| Crystal | Space group | Functional | Remark | Alloy formation enthalpy from the C2 parent compounds AuSnAs and AuGeAs [meV/atom] |
|---|---|---|---|---|
| Au4SnGe3As4 | P1, triclinic | rev-vdW-DF2 | doubtful: it includes the strain energy of another functional's geometry | 8.459 |
| Au2SnGeAs2 | P1, triclinic | DFT-LDA | doubtful: it includes the strain energy of another functional's geometry | 10.82 |